Computed values

formula & symmetry & system & method & local magnetic moment on Sb [μB] & relaxation volume [Å^3] & nearest Sb–Ru separation [Å] & nearest Sb–Si separation [Å] \\
\hline
RuSi & Pm-3m & added Sb atom, Si-site kick-out, with the displaced Si kept in the cell & r²SCAN & 0 & 34.2 & 2.62 & 2.79 \\